First-principles data

Sr₃GaN₃ (P6₃/m), gap: HSE06, wavelength: 589, thickness: 500 by r2SCAN with independent particles and HSE06's gap => spread of the onset of absorption between polarisations 0.51 eV, absorption coefficient at 589 nm 5.46 per μm, limiting solar efficiency of a film 500 nm thick 21.6 %, electronic permittivity by independent particles 5.83
Mg₂ZnS₃ (Cmc2₁), gap: HSE06, wavelength: 589, thickness: 500 by r2SCAN with independent particles and HSE06's gap => spread of the onset of absorption between polarisations 0.07 eV, absorption coefficient at 589 nm 0.00 per μm, limiting solar efficiency of a film 500 nm thick 0.0 %, electronic permittivity by independent particles 4.26, Abbe number 23.1
Ba3Ga2O6 (I4/mmm), gap: HSE06, wavelength: 589, thickness: 500 by r2SCAN with independent particles and HSE06's gap => spread of the onset of absorption between polarisations 0.40 eV, absorption coefficient at 589 nm 0.00 per μm, limiting solar efficiency of a film 500 nm thick 3.7 %, electronic permittivity by independent particles 3.93
stannite-type CuZn₂GaSe₄, gap: HSE06, wavelength: 589, thickness: 500 by r2SCAN with independent particles and HSE06's gap => spread of the onset of absorption between polarisations 0.08 eV, absorption coefficient at 589 nm 3.60 per μm, limiting solar efficiency of a film 500 nm thick 25.0 %, electronic permittivity by independent particles 6.80
zircon-type hafnium silicate, gap: HSE06, wavelength: 193, thickness: 500 by r2SCAN with independent particles and HSE06's gap => spread of the onset of absorption between polarisations 0.00 eV, absorption coefficient at 193 nm 0.00 per μm, limiting solar efficiency of a film 500 nm thick 0.0 %, electronic permittivity by independent particles 3.46, Abbe number 62.3; vs measured: HfSiO4 (phase not stated): electronic permittivity 3.8
MgCd₂S₃ (Cmc2₁), gap: HSE06, wavelength: 450, thickness: 500 by r2SCAN with independent particles and HSE06's gap => spread of the onset of absorption between polarisations 0.02 eV, absorption coefficient at 450 nm 0.00 per μm, limiting solar efficiency of a film 500 nm thick 5.0 %, electronic permittivity by independent particles 4.69, Abbe number 13.8
Li₃TlNb₈O₂₂ (P1), gap: own, wavelength: 589, thickness: 500 by r2SCAN with independent particles and r2SCANh's gap => spread of the onset of absorption between polarisations 0.23 eV, absorption coefficient at 589 nm 0.00 per μm, limiting solar efficiency of a film 500 nm thick 2.0 %, electronic permittivity by independent particles 5.27, Abbe number 17.6
BaSiP₂ (C2/c), gap: HSE06, wavelength: 589, thickness: 500 by r2SCAN with independent particles and HSE06's gap => spread of the onset of absorption between polarisations 0.19 eV, absorption coefficient at 589 nm 0.67 per μm, limiting solar efficiency of a film 500 nm thick 15.2 %, electronic permittivity by independent particles 8.10